Computed values

- InGaZnO4 (IGZO) (space group P2/m, monoclinic), Os at the Ga position (Os_Ga), with its cations ordered, in its lowest form at each charge: DD-r²SCAN (remark: the supercell may bias an open shell's anisotropy; not checked against measurements) ∂E^f/∂ε_biax, (001) plane, tensile ε > 0, q = +3, E_F = VBM 55 meV/%, slope of defect formation energy vs. tensile strain, uniaxial stress along [100], charge +3, Fermi level at the valence band edge -16 meV/%
- 4H-silicon carbide, complex formed by a F interstitial defect and an O interstitial defect (F_i–O_i), 4H polytype, charge 0, spin 1/2, about Cs symmetry, nucleus: F with 2 Si at 1.80 to 2.06 Å, part of the defect, 2.09 Å from the atom with the most spin: PBEsol on HSE06 geometries (remark: this charge is never the stable one; in a test radical the isotropic part was over 25% off the all-electron value) isotropic ¹⁹F hyperfine coupling constant 133 MHz, ¹⁹F axial hyperfine parameter (A∥ − a_iso)/2 66.6 MHz
- alpha-alumina, Cu at the Al position (Cu_Al), charge -2, Cu relaxed off the site, no free-carrier scattering, 1e20 defects/cm³, averaged over directions: r²SCAN + T-matrix and Boltzmann transport (remark: this method missed its lab check on dopants that give free carriers; the defect's scattering is probably a little low; may not be converged in the phonon mesh) phonon thermal conductivity at room temperature with mean free paths limited to 20 nm by boundary scattering 10.7 W/m-K, phonon thermal conductivity at room temperature with mean free paths limited to 100 nm by boundary scattering 16.6 W/m-K, phonon thermal conductivity at room temperature with mean free paths limited to 1000 nm by boundary scattering 23.5 W/m-K
- low quartz (silica), complex formed by B at the Si position and Ge at the Si position (B_Si–Ge_Si), charge 0, spin 1/2, about C1 symmetry, nucleus: Ge with 4 O at 1.72 to 1.77 Å, part of the defect, 1.77 Å from the atom with the most spin: HSE germanium-73 quadrupole coupling constant (QCC) -10.9 MHz, η_EFG 0.84, ∫(ρ↑ − ρ↓) dV over the atom's Voronoi cell -0.006 electrons, s-orbital spin population in the atom's PAW sphere -0.007 electrons, p-orbital spin population in the atom's PAW sphere -0.014 electrons, atomic d spin population ρ_d (PAW sphere) 0.007 electrons
- the reaction H2O* + O* → 2 OH* on Ru(0001) precovered with 11.8 O per nm², 1.02 nm² cell: harmonic transition-state theory on optB88-vdW//rev-vdW-DF2 (remark: the same calculation in rev-vdW-DF2 missed its lab check on clean surfaces' barriers; the layer rearranges into a higher form than its reference, and a lower one may exist) log10 of the forward rate constant in s⁻¹ at 200 °C, per site at unit coverages 3.5, log10 of the forward rate constant in s⁻¹ at 300 °C, per site at unit coverages 5.0, log10 of the forward rate constant in s⁻¹ at 400 °C, per site at unit coverages 6.1
- gaseous ZnCl(OiPr), name: chloro(isopropoxo)zinc: ωB97M-V//ωB97X-D3(BJ) O 2p character of the vertically ionized orbital 73 %, C 2p character of the vertically ionized orbital 17 %, √⟨r²⟩ of the orbital emptied upon vertical ionization 1.5 angstrom
- vapor-phase conversion of WCl6 and CH3 into WCl5 and CH3Cl by an abstraction mechanism: ωB97X-D3(BJ) change in entropy from reactants to products at 298 K and 1 bar 30.0 J/(mol K), zero-point energy correction to the reaction enthalpy 17.7 kJ/mol
- free-standing (100) slab of polar orthorhombic (Pca21) HfO2 with 6 cation layers, polar axis c, in-plane lattice relaxed, with areas as cut, bare: r²SCAN+rVV10 (remark: not checked against measurements; the film left that phase as it relaxed, and what it became depends on the search) mean interplanar spacing of cation planes 1 and 2 over both film surfaces, indexed from each surface inwards 2.436 angstrom, mean interplanar spacing of cation planes 2 and 3 over both film surfaces, indexed from each surface inwards 2.727 angstrom, mean interplanar spacing of cation planes 3 and 4 over both film surfaces, indexed from each surface inwards 2.427 angstrom
- reaction Al(CH3CH(CH2)CH3)2(Me-amd)* → Al(CH3CH(CH2)CH3)2* + Me-amd* on Al-terminated θ-CuAl2(001), Me-amd: N,N'-dimethylacetamidinate: RPBE//rev-vdW-DF2 (remark: this method puts whole depositions too far uphill) reaction energy with each species adsorbed separately -0.42 eV
- wurtzite aluminum nitride (space group P63mc, hexagonal), C interstitial defect (C_i), net spin 2 μB at charge 0 and 1 μB at charge -1, in a metastable form at charge 0: DD-r²SCAN (remark: the spin is unsure; such values missed their lab check) vertical PL energy, conduction band electron captured by the defect at q = 0 1.23 eV, E_opt (vertical), electron photoionization to the conduction band from charge -1 3.60 eV, vertical emission energy for radiative capture of a hole by the defect in charge state -1 3.05 eV, vertical photoionisation energy for hole release from charge state 0 5.42 eV
- diamond cubic Si (space group Fd-3m), interstitial Hf, net spin 2 μB at charge +2 and 3 μB at charge +1: HISS (remark: the spin is unsure; this method missed its lab check) double donor level (2+/+) above E_v 0.54 eV, double donor level (2+/+) below E_c 0.88 eV [measured: Si (Fd-3m): defect level above the valence band 0.32 eV (for Hf, double donor, interstitial, activation energy), defect level above the valence band 0.32 eV (single crystal, for Hf, double donor, interstitial, DLTS)]
- clean In2O3(111) slab with the bixbyite structure, reaction In* + CF3COOH(g) → In(CF3COO)* + H* (on O) at a top In atom (originally bonded to 5 O), 1.78 nm² cell: rev-vdW-DF2//r²SCAN+rVV10 (remark: not checked against measurements; a state may be metastable) energy change on ligand uptake -2.00 eV